First-principles data

- bilayer AlGeTe: r²SCAN+rVV10 interlayer normal stiffness 34.8 GPa/nm, interlayer shear force constant per unit area 10.4 GPa/nm, vertical separation Δz from the lower layer's top atom to the upper layer's bottom atom 3.597 Å
- Hf3In on a ZrO2 substrate: r²SCAN with HSE06 band edges (remark: a learned potential made the glass; doubtful) p-type Schottky barrier height 4.267 eV
- P63/mmc Hf(10-10) on C2/c Y2SiO5(20-1): r²SCAN+rVV10 (remark: this method failed a lab check: work of separation) work of separation per unit area 1.75 J/m2
- GaAs(100) [F-43m]/RbF(100) [Fm-3m] heterojunction: r²SCAN+rVV10 with HSE06 band edges VBM of the film relative to the substrate 5.13 eV, CBM of the film relative to the substrate -1.30 eV
- InP/In0.5Al0.125Ga0.375As interface, strained to InP (110): HSE06+SOC CBM of the second layer relative to the first layer -0.183 eV, VBM of the first layer relative to the second layer -0.383 eV, calculated band gap E_g of the first layer 1.384 eV, calculated band gap E_g of the second layer 0.819 eV
- Sc5Si3/Si(001) stack, with Ag segregation: r²SCAN energy per unit interface area 0.78 J/m2
- P-31m CaSb2O6(10-12) on Cmc21 Rb2S3(010): r²SCAN+rVV10 work of separation per unit area 0.69 J/m2, shortest distance across the interface 2.56 Å, interface dipole (ID) 1.91 eV
- MgGeAs2(001) [I-42d]/TiS2(0001) [P-3m1] heterojunction: r²SCAN+rVV10 with HSE06 band edges VBM of the film relative to the substrate -0.81 eV, CBM of the film relative to the substrate 0.09 eV